Relaxed structures from a DFT study of interstitial Mg at the perfect basal screw dislocation in AlN (P63mc)

They can include metastable forms and reference structures, such as a clean host or a free molecule. Learned potentials proposed many of the starting structures, and made any amorphous part.

The defect in the perfect supercell (Al288MgN288, charge +2), relaxed in r2SCAN:
577
Lattice="16.144 -14.9349 0 16.144 14.9349 0 0 0 12.4276" pbc="T T T"
Al 14.34 -12.456 0.012
N 14.358 -10.559 0.001
N 19.758 -10.478 0.011
Al 12.558 -9.969 0.002
Al 17.932 -9.948 0.012
N 12.563 -8.072 0.001
N 17.937 -8.055 0.003
N 23.307 -8.074 -0.001
Al 8.984 -7.492 0
Al 14.35 -7.463 0.006
Al 19.731 -7.463 0.004
N 8.985 -5.591 0
N 14.357 -5.57 0.002
N 19.732 -5.569 0.001
N 25.104 -5.585 0
Al 7.198 -5.018 0.005
Al 12.565 -4.989 0.001
Al 17.939 -4.978 0.002
Al 23.314 -4.982 0.001
N 7.195 -3.115 0.009
N 12.563 -3.09 0
N 17.939 -3.081 0.001
N 23.314 -3.086 0
Al 8.995 -2.518 0.003
Al 14.357 -2.497 0
Al 19.731 -2.491 0.001
Al 25.105 -2.502 -0.001
N 8.992 -0.617 0.006
N 14.355 -0.597 0
N 19.732 -0.592 0
Al 7.22 -0.027 0.019
Al 12.564 -0.014 0.001
Al 17.939 -0.004 0
Al 23.319 -0.009 -0.001
Al 28.698 -0.023 -0.001
N 7.163 1.868 0
N 12.554 1.887 0
N 17.938 1.898 -0.001
N 23.322 1.891 -0.001
N 28.705 1.875 0.002
Al 8.969 2.47 -0.001
Al 14.349 2.478 -0.001
Al 19.732 2.483 -0.001
Al 25.116 2.473 0
N 8.956 4.366 -0.001
N 14.345 4.382 -0.001
N 25.12 4.373 0
Al 7.168 4.965 0.002
Al 12.546 4.957 0
Al 17.937 4.971 -0.001
Al 23.327 4.96 -0.001
N 12.544 6.857 -0.001
Al 8.96 7.451 0
Al 12.534 9.93 -0.001
Al 17.932 9.944 0.005
N 17.926 11.996 0.017
Al 14.326 12.411 0.001
Al 1.725 -0.904 0.114
Al 3.619 2.617 0.094
Al 17.047 -12.448 1.541
N 6.266 -0.615 1.539
N 27.804 -0.612 1.55
Al 4.478 -0.009 1.546
N 20.632 6.875 1.546
N 17.035 9.385 1.55
N 15.26 -13.068 1.551
N 11.668 -10.566 1.554
N 17.038 -10.544 1.566
Al 15.247 -9.957 1.559
Al 20.644 -9.923 1.58
N 9.876 -8.076 1.554
N 15.249 -8.063 1.554
N 20.63 -8.043 1.565
Al 11.669 -7.484 1.555
Al 17.042 -7.467 1.558
Al 22.424 -7.465 1.557
N 6.289 -5.594 1.554
N 11.671 -5.584 1.554
N 17.044 -5.571 1.556
N 22.421 -5.572 1.554
Al 9.881 -5.001 1.555
Al 15.252 -4.982 1.556
Al 20.627 -4.98 1.555
Al 25.997 -4.996 1.554
N 4.505 -3.116 1.564
N 9.879 -3.101 1.556
N 15.252 -3.084 1.554
N 20.627 -3.083 1.554
N 26 -3.097 1.553
Al 6.306 -2.519 1.56
Al 11.673 -2.505 1.555
Al 17.044 -2.492 1.554
Al 22.418 -2.495 1.554
Al 27.787 -2.512 1.554
N 11.668 -0.605 1.556
N 17.044 -0.592 1.553
N 22.422 -0.596 1.552
Al 9.881 -0.019 1.559
Al 15.251 -0.008 1.553
Al 20.629 -0.005 1.553
Al 26.007 -0.016 1.552
Al 31.367 -0.025 1.565
N 4.488 1.885 1.566
N 9.86 1.879 1.553
N 15.246 1.894 1.552
N 20.63 1.897 1.552
N 26.014 1.883 1.553
Al 6.29 2.477 1.565
Al 11.657 2.471 1.553
Al 17.04 2.481 1.552
Al 22.424 2.478 1.553
Al 27.803 2.471 1.555
N 6.275 4.372 1.558
N 11.649 4.37 1.552
N 17.039 4.387 1.55
N 22.425 4.381 1.552
Al 9.857 4.959 1.554
Al 15.243 4.964 1.553
Al 20.632 4.965 1.55
Al 26.017 4.96 1.554
N 9.853 6.857 1.553
N 15.244 6.872 1.553
Al 11.646 7.443 1.554
Al 22.436 7.439 1.554
Al 17.035 7.452 1.552
N 11.647 9.344 1.553
Al 15.204 9.893 1.558
Al 20.648 9.912 1.568
N 15.186 11.787 1.565
N 0.831 -0.735 1.652
Al 16.945 12.287 1.7
N 17.935 -13.068 3.099
Al 14.353 -12.465 3.107
N 14.357 -10.568 3.108
N 19.73 -10.561 3.109
Al 12.562 -9.973 3.108
Al 17.936 -9.956 3.114
N 12.566 -8.075 3.108
N 17.94 -8.063 3.112
N 23.311 -8.073 3.11
Al 8.98 -7.49 3.107
Al 14.355 -7.476 3.11
Al 19.729 -7.46 3.116
N 8.98 -5.589 3.106
N 14.358 -5.579 3.109
N 19.731 -5.568 3.111
N 25.104 -5.585 3.107
Al 7.191 -5.007 3.109
Al 12.567 -4.992 3.108
Al 17.938 -4.978 3.109
Al 23.313 -4.986 3.109
N 7.187 -3.103 3.108
N 12.565 -3.092 3.107
N 17.939 -3.081 3.108
N 23.313 -3.088 3.108
N 28.675 -3.108 3.112
Al 3.594 -2.528 3.114
Al 8.984 -2.513 3.108
Al 14.357 -2.497 3.108
Al 19.732 -2.492 3.107
Al 25.104 -2.503 3.107
N 3.578 -0.625 3.085
N 8.967 -0.612 3.104
N 14.355 -0.597 3.107
N 19.733 -0.593 3.106
N 25.111 -0.604 3.105
N 30.475 -0.622 3.108
Al 1.787 -0.026 3.112
Al 7.178 -0.024 3.106
Al 12.563 -0.014 3.108
Al 17.94 -0.005 3.106
Al 23.317 -0.01 3.106
Al 28.684 -0.02 3.108
N 7.173 1.873 3.11
N 12.553 1.886 3.107
N 17.938 1.897 3.105
N 23.322 1.89 3.106
N 28.706 1.878 3.106
Al 3.582 2.478 3.12
Al 8.971 2.469 3.109
Al 14.348 2.476 3.106
Al 19.733 2.481 3.105
Al 25.116 2.473 3.107
N 8.962 4.367 3.109
N 14.344 4.377 3.104
N 19.732 4.386 3.104
N 25.12 4.372 3.107
Al 7.175 4.966 3.113
Al 12.546 4.955 3.107
Al 17.936 4.963 3.105
Al 23.327 4.958 3.107
N 12.543 6.854 3.107
N 17.936 6.873 3.102
N 23.328 6.86 3.107
Al 14.334 7.432 3.113
Al 19.739 7.434 3.109
Al 8.961 7.451 3.109
N 14.331 9.331 3.115
N 19.74 9.336 3.109
Al 12.535 9.926 3.111
Al 17.947 9.889 3.133
N 17.954 11.783 3.15
Al 14.308 12.414 3.122
N 0.889 -0.628 4.647
N 15.251 -13.066 4.661
Al 17.036 -12.464 4.659
N 11.668 -10.566 4.661
N 17.046 -10.571 4.666
Al 15.25 -9.971 4.661
Al 20.627 -9.965 4.665
N 9.876 -8.076 4.66
N 15.253 -8.074 4.661
N 20.624 -8.071 4.665
Al 11.669 -7.485 4.66
Al 17.043 -7.472 4.664
Al 22.417 -7.476 4.663
N 6.287 -5.59 4.658
N 11.67 -5.586 4.66
N 17.045 -5.576 4.663
N 22.417 -5.579 4.662
Al 9.879 -5 4.659
Al 15.253 -4.984 4.662
Al 20.626 -4.979 4.663
Al 25.995 -4.997 4.662
N 4.493 -3.106 4.657
N 9.876 -3.099 4.659
N 15.253 -3.086 4.66
N 20.626 -3.082 4.662
N 25.995 -3.098 4.662
Al 6.29 -2.518 4.659
Al 11.67 -2.506 4.659
Al 17.044 -2.491 4.66
Al 22.418 -2.495 4.661
Al 27.781 -2.512 4.662
N 6.273 -0.617 4.656
N 11.661 -0.605 4.659
N 17.044 -0.592 4.66
N 22.423 -0.596 4.66
N 27.792 -0.612 4.659
Al 4.486 -0.03 4.65
Al 9.87 -0.021 4.658
Al 15.251 -0.008 4.66
Al 20.629 -0.006 4.66
Al 26 -0.016 4.66
Al 31.377 -0.03 4.654
N 4.479 1.868 4.661
N 9.862 1.878 4.661
N 15.246 1.893 4.66
N 20.63 1.895 4.659
N 26.014 1.883 4.66
Al 6.278 2.47 4.661
Al 11.658 2.47 4.661
Al 17.041 2.478 4.659
Al 22.425 2.475 4.66
Al 27.806 2.472 4.66
N 6.271 4.366 4.663
N 11.651 4.369 4.661
N 17.039 4.381 4.659
N 22.427 4.375 4.66
Al 9.859 4.958 4.662
Al 15.24 4.953 4.661
Al 20.634 4.957 4.66
Al 26.017 4.959 4.66
N 9.854 6.856 4.662
N 15.238 6.853 4.662
N 20.635 6.859 4.66
Al 11.646 7.442 4.662
Al 17.03 7.427 4.664
Al 22.432 7.442 4.659
N 11.644 9.341 4.662
N 17.027 9.326 4.665
Al 15.233 9.917 4.662
Al 20.641 9.923 4.661
N 15.24 11.824 4.657
Al 17.031 12.405 4.674
N 17.937 -13.07 6.226
Al 14.351 -12.465 6.211
N 14.361 -10.569 6.217
N 19.73 -10.57 6.219
Al 12.563 -9.974 6.214
Al 17.937 -9.97 6.217
N 12.567 -8.076 6.214
N 17.937 -8.075 6.218
N 23.309 -8.076 6.217
Al 8.98 -7.49 6.212
Al 14.357 -7.479 6.214
Al 19.729 -7.471 6.215
N 8.979 -5.589 6.212
N 14.359 -5.582 6.214
N 19.73 -5.576 6.216
N 25.102 -5.587 6.215
Al 7.19 -5.006 6.209
Al 12.567 -4.993 6.212
Al 17.94 -4.977 6.214
Al 23.312 -4.988 6.215
N 7.185 -3.103 6.208
N 12.566 -3.093 6.211
N 17.94 -3.081 6.214
N 23.312 -3.09 6.215
N 28.685 -3.106 6.212
Al 3.592 -2.528 6.204
Al 8.983 -2.514 6.21
Al 14.358 -2.496 6.212
Al 19.732 -2.49 6.214
Al 25.102 -2.504 6.215
N 3.58 -0.622 6.212
N 8.969 -0.613 6.212
N 14.355 -0.597 6.212
N 19.733 -0.591 6.214
N 25.111 -0.604 6.215
N 30.474 -0.623 6.201
Al 1.79 -0.028 6.167
Al 7.181 -0.026 6.206
Al 12.563 -0.014 6.21
Al 17.94 -0.004 6.214
Al 23.317 -0.01 6.214
Al 28.683 -0.021 6.208
N 7.17 1.872 6.214
N 12.553 1.885 6.214
N 17.938 1.896 6.214
N 23.322 1.889 6.214
N 28.706 1.877 6.214
Al 3.586 2.472 6.206
Al 8.969 2.469 6.213
Al 14.348 2.473 6.214
Al 19.733 2.477 6.214
Al 25.115 2.473 6.213
N 8.959 4.366 6.215
N 14.343 4.373 6.215
N 19.733 4.379 6.213
N 25.12 4.372 6.213
Al 7.171 4.963 6.215
Al 12.548 4.956 6.215
Al 17.939 4.957 6.214
Al 23.326 4.958 6.212
N 12.544 6.856 6.215
N 17.939 6.86 6.214
N 23.328 6.86 6.212
Al 8.959 7.45 6.215
Al 14.336 7.437 6.212
Al 19.736 7.436 6.211
N 14.335 9.339 6.211
N 19.735 9.341 6.21
Al 12.538 9.928 6.212
Al 17.939 9.905 6.205
N 17.946 11.807 6.201
Al 14.326 12.411 6.206
N 0.844 -0.671 7.671
Al 4.494 -0.023 7.75
Al 31.349 -0.028 7.742
Al 17.013 12.361 7.713
N 15.254 -13.068 7.774
Al 17.038 -12.473 7.777
N 11.667 -10.566 7.766
N 17.051 -10.582 7.781
Al 15.25 -9.969 7.769
Al 20.63 -9.958 7.762
N 9.876 -8.077 7.764
N 15.256 -8.073 7.769
N 20.624 -8.069 7.769
Al 11.669 -7.484 7.765
Al 17.042 -7.461 7.764
Al 22.419 -7.476 7.769
N 6.286 -5.591 7.761
N 11.672 -5.585 7.765
N 17.044 -5.57 7.766
N 22.417 -5.579 7.769
Al 9.882 -5.002 7.762
Al 15.252 -4.98 7.765
Al 20.627 -4.977 7.766
Al 25.997 -4.997 7.767
N 4.494 -3.102 7.759
N 9.881 -3.102 7.759
N 15.252 -3.083 7.766
N 20.627 -3.081 7.767
N 26 -3.097 7.767
Al 6.297 -2.524 7.758
Al 11.674 -2.505 7.763
Al 17.044 -2.491 7.767
Al 22.418 -2.494 7.768
Al 27.788 -2.512 7.764
N 6.278 -0.619 7.771
N 11.669 -0.606 7.763
N 17.044 -0.592 7.767
N 22.422 -0.596 7.768
N 27.805 -0.611 7.769
Al 9.883 -0.02 7.757
Al 15.25 -0.008 7.767
Al 20.629 -0.005 7.768
Al 26.006 -0.016 7.768
N 4.484 1.871 7.764
N 9.858 1.879 7.769
N 15.246 1.892 7.768
N 20.63 1.896 7.768
N 26.013 1.882 7.767
Al 6.286 2.471 7.762
Al 11.657 2.471 7.768
Al 17.04 2.479 7.768
Al 22.425 2.476 7.767
Al 27.802 2.471 7.765
N 6.27 4.365 7.77
N 11.649 4.37 7.769
N 17.039 4.383 7.769
N 22.427 4.377 7.767
Al 9.857 4.958 7.768
Al 15.241 4.958 7.767
Al 20.633 4.959 7.766
Al 26.016 4.959 7.765
N 9.854 6.856 7.769
N 15.24 6.86 7.766
N 20.634 6.863 7.766
Al 11.646 7.444 7.767
Al 17.033 7.436 7.763
Al 22.432 7.44 7.763
N 11.647 9.344 7.767
N 17.031 9.343 7.761
Al 15.226 9.913 7.762
Al 20.642 9.922 7.755
N 15.227 11.816 7.762
Al 1.728 -0.153 9.14
Al 14.335 -12.457 9.316
N 14.352 -10.562 9.321
N 19.727 -10.558 9.328
Al 12.555 -9.969 9.318
Al 17.937 -9.926 9.312
N 12.564 -8.072 9.319
N 23.309 -8.077 9.324
N 17.943 -8.047 9.316
Al 8.984 -7.493 9.319
Al 14.351 -7.466 9.316
Al 19.733 -7.452 9.317
N 8.987 -5.593 9.318
N 14.357 -5.572 9.317
N 19.732 -5.564 9.32
N 25.103 -5.586 9.321
Al 7.199 -5.02 9.308
Al 12.565 -4.989 9.319
Al 17.938 -4.976 9.321
Al 23.313 -4.984 9.32
N 7.204 -3.119 9.299
N 12.563 -3.091 9.319
N 17.938 -3.08 9.321
N 23.314 -3.087 9.32
N 28.687 -3.102 9.318
Al 3.602 -2.542 9.299
Al 8.999 -2.519 9.311
Al 14.357 -2.497 9.32
Al 19.731 -2.491 9.321
Al 25.105 -2.502 9.32
N 3.572 -0.608 9.345
N 8.997 -0.617 9.311
N 14.355 -0.597 9.32
N 19.733 -0.592 9.321
N 25.114 -0.603 9.322
N 30.51 -0.615 9.325
Al 7.228 -0.029 9.293
Al 12.564 -0.014 9.319
Al 17.94 -0.004 9.321
Al 23.319 -0.009 9.321
Al 28.696 -0.021 9.322
N 7.159 1.866 9.327
N 12.553 1.886 9.321
N 17.938 1.898 9.322
N 23.322 1.891 9.321
N 28.701 1.876 9.319
Al 3.611 2.509 9.28
Al 8.967 2.469 9.323
Al 14.348 2.476 9.321
Al 19.732 2.482 9.321
Al 25.116 2.473 9.32
N 8.956 4.365 9.323
N 14.344 4.379 9.322
N 19.732 4.388 9.322
N 25.12 4.373 9.32
Al 7.169 4.961 9.322
Al 12.547 4.957 9.321
Al 17.936 4.967 9.322
Al 23.327 4.96 9.319
N 12.545 6.857 9.321
N 17.936 6.879 9.324
N 23.329 6.863 9.318
Al 14.337 7.438 9.317
Al 19.737 7.441 9.315
Al 8.96 7.451 9.321
N 14.336 9.339 9.318
N 19.737 9.351 9.312
Al 12.538 9.93 9.318
Al 17.943 9.907 9.297
N 17.945 11.825 9.28
Al 14.323 12.416 9.308
N 17.942 -13.128 9.381
N 4.524 -3.108 10.844
N 0.948 -0.648 10.846
Al 4.676 -0.153 10.835
Al 16.988 12.335 10.774
N 15.236 -13.048 10.875
Al 16.943 -12.318 10.895
N 11.669 -10.565 10.875
N 17.021 -10.477 10.856
Al 15.219 -9.924 10.872
Al 20.636 -9.926 10.871
N 9.877 -8.076 10.873
N 15.241 -8.043 10.874
N 20.627 -8.047 10.869
Al 11.669 -7.482 10.874
Al 17.041 -7.464 10.877
Al 22.422 -7.464 10.874
N 6.295 -5.587 10.871
N 11.672 -5.583 10.873
N 17.044 -5.569 10.874
N 22.42 -5.572 10.875
Al 9.881 -5.002 10.872
Al 15.251 -4.982 10.874
Al 20.627 -4.977 10.876
Al 25.997 -4.996 10.873
N 9.877 -3.1 10.872
N 15.251 -3.084 10.874
N 20.627 -3.081 10.875
N 26.001 -3.096 10.874
Al 6.352 -2.571 10.861
Al 11.673 -2.505 10.873
Al 17.043 -2.491 10.875
Al 22.419 -2.494 10.874
Al 27.789 -2.511 10.873
N 6.391 -0.668 10.866
N 11.669 -0.605 10.874
N 17.043 -0.592 10.874
N 22.422 -0.595 10.874
N 27.808 -0.611 10.874
Al 9.883 -0.023 10.873
Al 15.251 -0.007 10.874
Al 20.629 -0.004 10.874
Al 26.009 -0.015 10.874
Al 31.395 -0.007 10.879
N 4.428 1.806 10.9
N 9.859 1.876 10.874
N 15.246 1.894 10.874
N 20.63 1.897 10.874
N 26.015 1.883 10.874
Al 6.271 2.461 10.881
Al 11.657 2.471 10.874
Al 17.041 2.482 10.874
Al 22.424 2.479 10.874
Al 27.804 2.472 10.875
N 6.258 4.353 10.875
N 11.649 4.369 10.874
N 17.039 4.387 10.875
N 22.425 4.383 10.873
Al 9.857 4.959 10.875
Al 15.244 4.964 10.873
Al 20.632 4.968 10.875
Al 26.017 4.959 10.874
N 9.854 6.857 10.874
N 15.247 6.873 10.873
N 20.632 6.881 10.876
Al 11.646 7.445 10.873
Al 22.438 7.441 10.873
Al 17.037 7.458 10.875
N 11.647 9.346 10.872
N 17.042 9.394 10.879
Al 15.216 9.912 10.87
Al 20.652 9.909 10.854
N 15.222 11.819 10.866
Mg 2.558 0.85 11.106
N 17.956 -12.855 12.397
N 28.688 -3.103 12.425
Al 3.7 -2.6 12.417
N 3.585 -0.648 12.367
N 25.113 -0.603 12.426
N 30.512 -0.622 12.422
N 19.731 4.388 12.426
N 17.938 6.886 12.426
N 23.33 6.863 12.426
Al 14.334 7.436 12.425
Al 19.733 7.459 12.426
N 14.332 9.336 12.422
N 19.725 9.396 12.423
